DFT results

With DFT-r2SCAN, we obtain for a Nb-on-Ge substitution (NbGe) in L12 Ni3Ge (1 in 8) a unit-cell edge length a of 3.547 angstrom, a mean dopant–neighbour distance over the 12 closest atoms of 2.530 angstrom and a lattice volume change on a per-atom basis of 1.195 %.
With DFT-PBEsol, we obtain for ordered ZnS0.5Se0.5 [Pmc21] a unit-cell edge length a of 3.881 angstrom, a cell length b of 6.723 angstrom, a unit-cell edge length c of 6.373 angstrom, a density of 4.830 g/cm3, an average distance from each atom to its closest neighbor of 2.352 angstrom and a mean separation ⟨d⟩ between sulfur and its 4 closest neighbors of 2.330 angstrom.